Calculated properties

## AlCl3 adsorbed on Cu(100), with half a layer of Cl in fourfold hollows (c(2×2)), undissociated, 0.99 molecules/nm²
vdW-DF2 results
remark: may include a relaxation of the slab itself
shortest bond from adsorbate Al to surface Cl: 2.52 Å